MgBe2P2 in P-3m1
functional: r²SCAN+rVV10
net magnetic moment: 0.00 μB/atom

RuBiO5 in No. 1
functional: r²SCAN+rVV10
net magnetic moment: 0.00 μB/atom

normal spinel Ga2MnO4
functional: r2SCAN meta-GGA
net magnetic moment: 0.00 μB/atom

TiSbO4 in No. 2
functional: r2SCAN meta-GGA
net magnetic moment: 0.00 μB/atom

InBiO2 in No. 194
functional: r²SCAN+rVV10
net magnetic moment: 0.00 μB/atom

ordered Ga0.25Al1.75O3 in No. 148
functional: r²SCAN+rVV10
net magnetic moment: 0.00 μB/atom

Sr5Ta4O15 in P-3c1
functional: HSE06 hybrid DFT
net magnetic moment: 0.00 μB/atom

Nb3As in No. 223
functional: r2SCAN meta-GGA
net magnetic moment: 0.00 μB/atom